{"formula": "hexagonal ThRu3B2", "sg": "P6/mmm, #191", "xc": "r²SCAN", "net magnetization [μ_B/atom]": 0.00}
{"formula": "monoclinic CaCu", "sg": "P21/m, #11", "xc": "r²SCAN", "net magnetization [μ_B/atom]": 0.00}
{"formula": "spinel CuRh2S4", "xc": "r²SCAN+rVV10", "net magnetization [μ_B/atom]": 0.00}
{"formula": "orthorhombic LaTa2N4", "sg": "Cmcm, #63", "xc": "r²SCAN", "net magnetization [μ_B/atom]": 0.00}
{"formula": "tetragonal CaNi4B4", "sg": "P42/n, #86", "xc": "r²SCAN", "net magnetization [μ_B/atom]": 0.00}
{"formula": "monoclinic Ca4MgN", "sg": "C2/m, #12", "xc": "optB86b-vdW", "net magnetization [μ_B/atom]": 0.00}
{"formula": "hexagonal Ni5CuSi3", "sg": "P63/mcm, #193", "xc": "r²SCAN", "net magnetization [μ_B/atom]": 0.00}
{"formula": "cubic ordered HgTe0.75Se0.25", "sg": "P-43m, #215", "xc": "r²SCAN+rVV10", "net magnetization [μ_B/atom]": 0.00}
{"formula": "B2 SrO", "xc": "r²SCAN+rVV10", "net magnetization [μ_B/atom]": 0.00}
{"formula": "orthorhombic Cs2HfO3", "sg": "Cmcm, #63", "xc": "r²SCAN+rVV10", "net magnetization [μ_B/atom]": 0.00}
{"formula": "triclinic Hf15NbC8N8", "sg": "P1, #1", "xc": "r²SCAN", "net magnetization [μ_B/atom]": 0.00}
{"formula": "Sr2Rh2Cu", "sg": "Immm", "xc": "r²SCAN", "net magnetization [μ_B/atom]": 0.00}
{"formula": "cubic Ta3Ga2N", "sg": "P4132, #213", "xc": "r²SCAN", "net magnetization [μ_B/atom]": 0.00}
{"formula": "trigonal Sr3LaMg8(PO4)8", "sg": "P3, #143", "xc": "PBE0", "remark": "the magnetic order is undecided", "net magnetization [μ_B/atom]": 0.02}
{"formula": "rhombohedral NaDyS2", "sg": "R-3m, #166", "xc": "r²SCAN+rVV10", "remark": "4f moments left out", "net magnetization [μ_B/atom]": 0.00}
{"formula": "trigonal GeSb4Se7", "sg": "P-3m1, #164", "xc": "HSE06+D3", "net magnetization [μ_B/atom]": 0.00}